C7H5N3O6 (No. 2) by r²SCAN (remark: doubtful: it includes the strain energy of another functional's geometry) → E_form -0.11 eV per atom
WV6Si (No. 200) by r²SCAN → E_form -0.23 eV per atom
Ni3Rh2Fe3Mn2 (No. 123) by PBEsol → E_form 0.01 eV per atom
In5As3S3 (No. 25) by r²SCAN → E_form -0.52 eV per atom
Cr2TaC2 (No. 166) by LDA (remark: doubtful: it includes the strain energy of another functional's geometry) → E_form -0.21 eV per atom
CrAgTe2 (No. 8) by r²SCAN (remark: not the ground state) → E_form -0.29 eV per atom
AlHfTi2N4 (P2/m) by r²SCAN → E_form -1.74 eV per atom
Ga8Ni3CoY4 (No. 8) by SevenNet-l3i5 (machine-learned potential) → E_form -0.64 eV per atom
Cd6HgSe7 (R3m) by PBEsol → E_form -0.51 eV per atom
MnFePb2 (P4/mmm) by PET-OMat-S (machine-learned potential) (remark: doubtful: it relaxed to a cell whose proportions differ from the given one's by over 8%) → E_form 0.58 eV per atom
Ni2PtSi6 (No. 139) by r²SCAN → E_form -0.35 eV per atom
In3Ga3P2Sb4 (No. 8) by PBEsol → E_form -0.10 eV per atom
SnIn2STe2 (No. 156) by PBEsol → E_form -0.31 eV per atom
Pd7Ge2Si2 (P3m1) by r²SCAN → E_form -0.41 eV per atom
PdMoTi2 (No. 123) by LDA → E_form -0.46 eV per atom
BiSn2Au (No. 11) by r²SCAN (remark: doubtful: it relaxed to a cell whose proportions differ from the given one's by over 8%) → E_form 0.06 eV per atom